First-principles data

crystal; case; method; remark; change in transition-state energy from the clean surface, with both energies relative to the gas [eV]
the reaction Mo(C6H6)2* + O* → Mo(cyclo[CCHCHCHCHCH])(C6H6)* + OH* on Mo(110) precovered with 9.1 O per nm²; 1.75 nm² cell; r2SCAN+rVV10//rev-vdW-DF2; "the same calculation in rev-vdW-DF2 missed its lab check on clean surfaces' barriers; the barrier may be far too high, as the path may not begin at the reactant's lowest pose; the clean surface's cell may differ in width"; 1.00
reaction Ir(MeCp)(chd)* → Ir(cyclo[C(CH2)CHCHCHCH])(chd)* + H* on Ir(211) precovered with 7.7 NH per nm²; 1.82 nm² cell, chd: 1,3-cyclohexadiene; RPBE//rev-vdW-DF2; it binds differently on the clean surface; 2.86